| compound | system | functional | remark | adsorption energy before reaction (negative if bound) [eV] | reaction energy (from the separated reactants to the separated products) [eV] | reaction energy (from the separated reactants to the adsorbed products, before desorption) [eV] | desorption energy of the gaseous product [eV] |
|---|---|---|---|---|---|---|---|
| α-cristobalite SiO2(101) with 4.9 single silanols per nm² | reaction OH* + phenol → OPh* + H2O (surface group's replacement), 1.63 nm² cell | HSE06-D3(BJ)//r2SCAN+rVV10 with a ωB97M-V cluster correction | not checked against measurements | -1.01 | -0.15 | -0.54 | 0.39 |